LDA gives ordered NaInS1.5Te0.5 (space group #5) a calculated VBM–CBM gap of 1.70 eV.

HSE06 predicts that Mg2Sc (space group #227) has a calculated VBM–CBM gap of 0.00 eV.